{"compound": "hcp Co", "system": "P on a lattice site (P_Co)", "method": "DFT (PBEsol)", "remark": "the same calculation in RPBE missed its lab check", "isotropic elastic dipole (positive for lattice expansion) [eV]": -2.2}
{"compound": "gaseous In(CH2Ph)Cl2⁺", "system": "doublet, cation of: (benzyl)dichloroindium", "method": "ωB97X-D3(BJ)", "distance from the indium centre to a ligand carbon atom [angstrom]": 2.287, "distance from the indium centre to a ligand chlorine atom [angstrom]": 2.258, "C–In–Cl angle [deg]": 112, "θ(Cl–In–Cl) [deg]": 136}
{"compound": "Rh(CH3)(CO)2 on Rh(211)", "method": "rev-vdW-DF2", "net charge of the adsorbed species by Bader analysis [e]": -0.38, "work function shift on adsorption at 1 adsorbate per 1.07 nm² [eV]": 0.25, "ω_max of the adsorbate (harmonic) [cm⁻¹]": 3001}
{"compound": "insertion MoOCl4(g) + SiH2(g) → MoO(SiH2Cl)Cl3(g)", "method": "PW6B95-D3(BJ)//ωB97X-D3(BJ)", "remark": "the same calculation in ωB97M-V missed its lab check on transition metals' reaction enthalpies; a species has a lower, rearranged form", "Δ_rH(298 K) [kJ/mol]": -296.0}